{"formula": "T2-MgAl2C2", "sg": "P-3m1", "xc": "r2SCAN-L", "mean shielding of ¹³C [ppm]": 130.7, "spread of ¹³C's shielding between its sites [ppm]": 0}